Simulation summary

Q: What does r2SCAN + SOC give for Cd2TeS [I-42d]?
A: The equilibrium electron-hole pair density of the undoped crystal at 600 K is 3e+14 per cm³ and the equilibrium electron-hole pair density of the undoped crystal at 900 K is 2.4e+16 per cm³.

Q: What does r2SCAN+rVV10 give for CaBi2S4 [Pnma]?
A: The ω_max is 303 cm^-1, the frequency of the highest longitudinal optical (LO) mode at the Γ point is 303 cm^-1, the first moment of the normalized phonon density of states is 159 cm^-1, the equivalent Debye temperature for the first phonon frequency moment is 305 K, the widest gap in the phonon density of states is 0 cm^-1 and the zero-point energy is 29.6 meV/atom.

Q: What does r²SCAN give for hexagonal TaIrGa [P6̄2m, no. 189]?
A: The ħω_p,a is 2.3 eV and the c-axis plasma frequency is 4.5 eV.

Task: estimate the r²SCAN result for orthorhombic BaAlSi₄O₃N₅ [Cmc2₁, no. 36].
Answer: ω_max 1193 cm^-1, frequency of the highest longitudinal optical (LO) mode at the Γ point 1193 cm^-1, first moment of the normalized phonon density of states 537 cm^-1, equivalent Debye temperature for the first phonon frequency moment 1030 K, widest gap in the phonon density of states 68 cm^-1 and zero-point energy 99.8 meV/atom

Task: estimate the r2SCAN+U result for Fe2V(PO4)3 [C2/c].
Answer: specific heat capacity at constant volume cV (T = 298 K) 0.656 J/g·K

Q: What does r²SCAN give for orthorhombic MgZrN₂ [Pnma, no. 62]?
A: The formation energy per atom is -1.57 eV atom⁻¹.

Task: estimate the r²SCAN result for tetragonal Ti₂Ni₂AlSb [I4̄2d, no. 122].
Answer: Ti-projected ⟨ωph⟩ 234 cm^-1, Ni-projected ⟨ωph⟩ 214 cm^-1, Al-projected ⟨ωph⟩ 297 cm^-1 and Sb-projected ⟨ωph⟩ 157 cm^-1

Q: What does r2SCAN+rVV10 give for CsErZnTe3 [Cmcm] (at 300 K)?
A: The ω at 50% κph accumulation is 33 cm^-1 and the ω at 90% κph accumulation is 78 cm^-1.